| Formula | Space group | Case | Functional | Remark | Result |
|---|---|---|---|---|---|
| α-cristobalite SiO2(101) surface with 4.9 single silanol groups per nm² | - | N atom (in a molecule with no bond to the surface; bonded to 2 C and W; accepting an H bond from O; one of 2 alike) of intact adsorbed W(NtBu)2(NMe2)2, coverage 0.61 per nm² | r²SCAN ΔSCF on r²SCAN+rVV10 geometries | not checked against measurements | core-level N 1s binding-energy shift (relative to N bonded to 2 C and W in gaseous W(NtBu)2(NMe2)2) 0.56 eV; initial-state part of the N 1s shift (relative to N bonded to 2 C and W in gaseous W(NtBu)2(NMe2)2) 1.08 eV; final-state (screening) part of the N 1s shift (relative to N bonded to 2 C and W in gaseous W(NtBu)2(NMe2)2) -0.52 eV |
| reaction Ni(iPr-amd)2* → Ni(CH3CH(CH3)NC(CH3)NC(CH3)CH3)(iPr-amd)* + H* on Al/Ni-terminated NiAl(110) precovered with 0.6 iPr-amd per nm² | - | 1.64 nm² cell, iPr-amd: N,N'-diisopropylacetamidinate | RPBE//rev-vdW-DF2 | the layer rearranges into a higher form than its reference, and a lower one may exist; the reactant is unbound in this method, so this means little | activation barrier from the adsorbed reactant 1.57 eV |
| a-InGaZnO (In:Ga:Zn = 1:2:1) | - | O atom (bonded to 1 In and 2 Ga at 1.86 to 2.19 Å), defect-free, quenched sample 8 | r²SCAN with semicore states | such values missed their lab check; a learned potential made the glass | quadrupole coupling C_Q of ¹⁷O 5.26 MHz |
| bare beta-Si3N4 (0001) | - | band of the C-H stretch of CH3 bonded to N (the higher in wavenumber of 2 such; one mode per cell) at the reacting site after the step SiMe3(NMe2) → SiMe3* + NMe2*, 1.5 nm² cell | rev-vdW-DF2 | such values missed their lab check in r2SCAN+rVV10; the product may have lower forms | harmonic wavenumber 2955 cm-1 |
| InGaZnO4 | P2/m | Zn(Ga)-Vac(Ga) associate, with its cations ordered, net spin 4 μB at charge +2 and 3 μB at charge +1 | HISS | the same atoms are lower as another defect; the carrier changes its orbital on the way; such barriers missed their lab check, and real ones can be far lower | Marcus capture barrier (electron capture at charge +2) 0.86 eV; Marcus capture barrier (hole capture at charge +1) 0.07 eV |
| 4H-SiC | - | Mg(Si)-C(i) associate, on the quasi-cubic site of Si, net spin 0 μB at charge +2 and 1 μB at charge +1, in a metastable form at charge +1 | r2SCAN | the same atoms are lower as another defect; such energies were too low in their lab check | vertical emission energy if radiative (electron capture at charge +2) 1.54 eV; vertical photoionization energy (electron release from charge +1) 2.45 eV; vertical emission energy if radiative (hole capture at charge +1) 0.16 eV; vertical photoionization energy (hole release from charge +2) 1.07 eV |
| Ti5Si3 | P6_3/mcm | point defect Hf(Ti), the lowest of the inequivalent sites | RPBE on r²SCAN geometries | not checked against measurements | solution energy (against bulk Hf and bulk Ti) -0.07 eV |
| the reaction Co(acac)3* + O* → Co(acac)2* + CH3C(O)2CHC(CH3)O* on Co(0001) | - | acac: acetylacetonate | harmonic transition-state theory on RPBE//rev-vdW-DF2 | the barrier may be far too high, as the path may not begin at the reactant's lowest pose; DFT didn't follow the whole path | log10 of the forward rate constant in s⁻¹ (200 °C, per site at unit coverages) 0.0; log10 of the forward rate constant in s⁻¹ (300 °C, per site at unit coverages) 2.3; log10 of the forward rate constant in s⁻¹ (400 °C, per site at unit coverages) 4.0; log10 of the backward rate constant in s⁻¹ (300 °C, per site at unit coverages) 10.0 |
| isolated slab with 2 metal-atom layers built from bulk ferroelectric Pca21 HfO2 in the (111) orientation | - | polar axis c, with 4 × (O replaced by 2 F) on each face per 45 Å² cell | r²SCAN+rVV10 | not checked against measurements; it may have no barrier to the lower form; only metastable | effective coordination number in cation layer 1 (counted from the polarization's positive face) 6.7; effective coordination number in cation layer 2 (counted from the polarization's positive face) 6.5 |
| initially bare Al(110), then modified (added Cl: 4.4 per nm²) | - | recoil ejection of Cl from the surface, kick along the outward normal to the Cl atom, which has 1 Cl-Al bond to the surface and is outermost, 0.90 nm² cell at 0 K | r2SCAN | - | length of its Cl-Al bond to the surface (before the kick) 2.14 Å; Bader charge of the kicked Cl (before the kick) -0.82 e; mean Bader charge of the Al bonded to it (before the kick) 0.79 e |
| aqueous reaction of HF with TiF3-NH2 (a model cluster for the oxidised surface of titanium nitride) that breaks the Ti–N bond | - | 3 further explicit waters, etchant at 1 mol/L, a path on which the metal first binds the new group | DLPNO-CCSD(T)/CBS//B3LYP-D4 plus ωB97M-V/SMD solvation | this method missed its lab check; the metal has fewer neighbors than in many solids, so may react far more easily than its film; the metal may hold too few waters; ωB97M-V's barriers on metals are below measured ones | Gibbs energy barrier at 25 °C (largest rise from the reactants or any minimum reached first) 69.2 kJ/mol; log10 of the Eyring rate per bond in s⁻¹ (25 °C, 1 mol/L of etchant) 0.7 |
| pristine Ta-terminated θ-TaN (0001) surface | - | ordered monolayer of the thiol C10H5F17S (R-SH → RS* + ½ H2, R = 1H,1H,2H,2H-perfluorodecyl), 3.36 molecules per nm², 1 per cell | optB88-vdW on rev-vdW-DF2 geometries | not checked against measurements; the uncoated surface has a lower, rebuilt form | reaction energy per molecule (from the uncoated surface and the gas, negative if favourable) -3.99 eV |
| RhSi | Pnma | point defect C(i), another low site, C next to 1 Si and 3 Rh, 1.50 Å from the nearest ideal Si site | r2SCAN | not checked against measurements | relative energy (above r2SCAN's most stable site, which has C next to 3 Si and 2 Rh, host Si displaced off the lattice sites; without zero-point energy) 0.14 eV |
| the aqueous cleavage of the Ga-N bond of Ga(NH2)2(NH3)-NHGa(NH2)2(NH3) (a cluster model of GaN) by H2O2 (keeping its O-O bond) | - | 3 further explicit waters, etchant at 1 mol/L, a path on which the metal first binds the new group | PBE0-D3(BJ)/SMD//B3LYP-D4 | this method missed its lab check; the metal has fewer neighbors than in many solids, so may react far more easily than its film; the metal may hold too few waters; ωB97M-V's barriers on metals are below measured ones; forms with a further bridge, which can be much lower, were left out | Gibbs energy barrier at 25 °C (largest rise from the reactants or any minimum reached first) 39.8 kJ/mol; log10 of the Eyring rate per bond in s⁻¹ (25 °C, 1 mol/L of etchant) 5.8 |
| WSi2 | I4/mmm | Sc migration by the vacancy mechanism, on W's site, paired with a vacancy of W | optB86b-vdW on r²SCAN geometries | the same calculation in r2SCAN missed its lab check; may not be converged with the cell's size; an upper bound | activation energy of diffusion at a fixed vacancy concentration 6.31 eV |
| 2H-WSe2 (space group P63/mmc) doped with 2.0×10²¹ cm⁻³ oxygen occupying 6.25% of the selenium sites | - | bulk layered crystal, periodic array of neutral dopants, at the undoped r2SCAN+rVV10 lattice, no spin-orbit coupling | r²SCAN on r²SCAN+rVV10 geometries | not checked against measurements | dopant scattering potential for electrons (rms matrix element times cell volume, between states 1.10 Å⁻¹ apart and 0.03 eV from the band edge) 28 eV Å³ |
| rutile SnO2 | P4_2/mnm | point defect Tc(Sn), charge +1, spin 1, about C2h symmetry, nucleus: O with 1 Tc at 1.95 Å and 2 Sn at 2.14 Å, 1.95 Å from the atom with the most spin, mean of 2 alike | PBEsol on HSE06 geometries | - | isotropic ¹⁷O hyperfine coupling a 2.14 MHz; axial ¹⁷O hyperfine coupling b (A∥ = a + 2b) -2.61 MHz; quadrupole coupling eQVzz/h of ¹⁷O 3.25 MHz; net spin on the atom (in its Voronoi cell) 0.015 electrons |
| uncoated hexagonal La2O3 (0001) | - | ordered monolayer of the sulfonic acid C4H10O3S (R-SO3H → RSO3* + H*, R = butyl, H* on a surface anion), 2.99 molecules per nm², 2 per cell | BEEF-vdW on rev-vdW-DF2 geometries | not checked against measurements; includes a rearrangement of the surface | reaction energy per molecule (from the uncoated surface and the gas, negative if favourable) -2.49 eV |
| interstitial oxygen near the interface of SiO2 with Si0.5Ge0.5(001) pseudomorphically strained to Si | - | 1.7 Å into the Si0.5Ge0.5 from interface 1, bonded to 2 Si at charge 0, bonded to 3 Si at charge -2 | HSE06 | one site in one model; one charge is only metastable; its depth differs with its charge; this method missed its lab check | transition level above valence band of Si0.5Ge0.5 (0/-1) 4.34 eV; transition level below conduction band of Si0.5Ge0.5 (0/-1) -3.60 eV; transition level above valence band of amorphous SiO2 (0/-1) 8.33 eV; transition level below conduction band of amorphous SiO2 (0/-1) -0.86 eV; transition level above valence band of Si0.5Ge0.5 (0/-2) 2.42 eV; transition level below conduction band of Si0.5Ge0.5 (0/-2) -1.69 eV |
| polar orthorhombic (Pca21) Hf0.5Zr0.5O2 with Sn on 6.25% of the cation sites | - | (111) film at -2% biaxial strain, one quasi-random Hf15Zr15Sn2O64 cell, single domain, axis 1 the long one and 3 along the polarization as counted from fluorite | r²SCAN+rVV10 | not checked against measurements | piezoelectric constant e33 -2.03 C/m²; piezoelectric constant e31 -1.44 C/m²; piezoelectric constant e32 -1.76 C/m²; piezoelectric constant e15 -0.18 C/m²; piezoelectric constant e24 0.66 C/m² |
| TaC | Fm-3m | bromine hopping between interstitial positions, at rest Br takes a site of C and pushes that atom out, at the highest saddle for diffusion in three dimensions, Br next to 4 C and 4 Ta | r2SCAN | - | vibrational energy ħω of Br in the fixed host (lower of two modes across the path) 42 meV; vibrational energy ħω of Br in the fixed host (higher of two modes across the path) 42 meV |
| aqueous cleavage of the Si-N bond of Si(OSi(OH)3)(OH)2-NHSiH3 (a cluster model of nitride with silica on it) by HF with HCl | - | 3 further explicit waters, etchant at 1 mol/L, its parts already together, associative path | r²SCAN-D4/SMD//B3LYP-D4 | this method missed its lab check; ωB97M-V's Si-N barriers are far below those from measured etch rates | Gibbs energy barrier at 25 °C (largest rise from the reactants or any minimum reached first) 22.3 kJ/mol; log10 of the Eyring rate per bond in s⁻¹ (25 °C, 1 mol/L of preassociated etchant) 8.9 |
| baddeleyite (ZrO2) | - | point defect Ag(Zr), charge 0, spin 1/2, about C1 symmetry, nucleus: O with 3 Zr at 2.08 to 2.18 Å, 2.7 Å from the atom with the most spin | r²SCAN on HSE06 geometries | a lower, rearranged state exists | quadrupole coupling eQVzz/h of ¹⁷O 0.93 MHz; net spin on the atom (in its Voronoi cell) 0.029 electrons |
| gaseous AlF3 | - | name: aluminium trifluoride | binary-encounter-Bethe (BEB) theory on G0W0 levels//ωB97X-D3(BJ) | not checked against measurements | total electron-impact ionization cross section at 20 eV 0.732 Å²; total electron-impact ionization cross section at 30 eV 2.50 Å²; total electron-impact ionization cross section at 50 eV 4.41 Å²; total electron-impact ionization cross section at 70 eV 5.22 Å²; total electron-impact ionization cross section at 100 eV 5.60 Å²; total electron-impact ionization cross section at 200 eV 5.13 Å² |